First-principles data

When Sc2CuAl3 (R-3m) is calculated with r²SCAN, for its lowest face, the surface energy is 1.52 J m⁻² and the Φ is 3.88 eV.